{"compound": "amorphous SiO2 with 4.1 OH/nm²", "system": "reaction [C2H3O2]* + Hf(NMe2)4 → NMe2* + [C2H3O2]Hf(NMe2)3 (Hf(NMe2)4 = tetrakis(dimethylamido)hafnium) at a full inhibitor layer of acetic acid (bound by AcOH + OH* → C2H3O2* + H2O; 3.4 per nm²), less one molecule per cell,, 1.45 nm² cell", "method": "r2SCAN+rVV10", "remark": "not checked against measurements; one patch of a glass that a learned potential made; the slab has a lower form", "ΔE, separated reactants → adsorbed products [eV]": -1.61, "ΔE_rxn (separated reactants → separated products) [eV]": -0.63}
{"compound": "splitting of surface-bound CH2C(CH)N into surface-bound CH2CCH and one nitrogen adatom on the nickel/silicon-terminated (010) face of NiSi (b the shortest axis, c the longest)", "method": "r2SCAN+rVV10//rev-vdW-DF2", "remark": "not checked against measurements", "surface reaction energy ΔE, each adsorbate in its own cell [eV]": -1.09}
{"compound": "the reaction CH2CHC* → CHCHC* + H* on Al-terminated Al3Ta(110)", "method": "optB88-vdW//rev-vdW-DF2", "remark": "not checked against measurements", "surface reaction energy ΔE, each adsorbate in its own cell [eV]": 0.28}
{"compound": "bond scission of adsorbed Al(CH3)I2 that gives Al(CH3)I* and I* on molybdenum (110)", "method": "r2SCAN+rVV10//rev-vdW-DF2", "remark": "this method puts whole depositions too far uphill; a bond is so stretched that an adsorbate may be little more than its pieces; a pose with a barely broken bond is lower; an adsorbate has partly split", "surface reaction energy ΔE, each adsorbate in its own cell [eV]": -0.17}
{"compound": "non-crystalline Si3N4 with 4.3 surface NH2 and 4.3 surface NH per square nanometer", "system": "reaction Ru(PhEt)(Et-chd) → Ru(PhEt)* + Et-chd (Ru(PhEt)(Et-chd) = (1-ethyl-1,4-cyclohexadiene)(ethylbenzene)ruthenium), 1.16 nm² cell", "method": "HSE06-D3(BJ)//r2SCAN+rVV10", "remark": "not checked against measurements; its edge-sharing tetrahedra may be unusually reactive; one patch of a glass that a learned potential made; the slab has a lower form", "ΔE, separated reactants → adsorbed products [eV]": 0.73, "ΔE_rxn (separated reactants → separated products) [eV]": 1.34, "E_des of the gaseous product [eV]": 0.61}
{"compound": "cyclo[CH2CH2CH2CH2CH2](a) → cyclo[CH2CH2CH2CH2CH](a) + H(a) step on a NiSi2(111) slab with Si termination", "method": "rev-vdW-DF2", "remark": "not checked against measurements", "surface reaction energy ΔE, each adsorbate in its own cell [eV]": -0.43}
{"compound": "reaction Ru(acac)2(CO)2* + O* → Ru(acac)(CO)2* + CH3C(O)2CHC(CH3)O* on Ru(10-15)", "system": "acac: acetylacetonate", "method": "rev-vdW-DF2", "remark": "this method puts whole depositions too far uphill", "surface reaction energy ΔE, each adsorbate in its own cell [eV]": -1.93}
{"compound": "reaction CoCl2* + Si* → CoCl* + SiCl* on Co/Si-terminated CoSi(100)", "method": "RPBE//rev-vdW-DF2", "remark": "this method puts whole depositions too far uphill", "surface reaction energy ΔE, each adsorbate in its own cell [eV]": 0.32}